First-principles data

α-cristobalite SiO2(101) with 4.9 single silanols per nm², reaction O-Ta(NMe2)4* + H2S → O-Ta(NMe2)3(SH)* + HNMe2 (co-reactant's ligand exchange; following O-H* + Ta(NMe2)5 → O-Ta(NMe2)4* + HNMe2; the grafted Ta is bonded to one O of the surface), 1.63 nm² cell by transition-state theory on HSE06-D3(BJ)//r2SCAN+rVV10 (remark: r2SCAN+rVV10 missed its lab check on barriers; a lower path may exist) => log10 of the pseudo-first-order rate constant (s⁻¹) for reaction of a free site with the gas at 1 Torr and 300 °C 4.5, log10 of the pseudo-first-order rate constant (s⁻¹) for reaction of a free site with the gas at 1 Torr and 400 °C 4.2, log10 k for the surface reaction of the adsorbed reactant (k in s⁻¹, 100 °C) 10.0, log10 k for the surface reaction of the adsorbed reactant (k in s⁻¹, 200 °C) 10.3, log10 k for the surface reaction of the adsorbed reactant (k in s⁻¹, 300 °C) 10.5, log10 k for the surface reaction of the adsorbed reactant (k in s⁻¹, 400 °C) 10.6
ZrSiO4 (I41/amd), Be on Si's site, with the pure elements as reservoirs by hybrid DFT (HSE06) (remark: not checked against measurements) => defect formation energy ΔHD,q (q = -2, EF = EV) 9.35 eV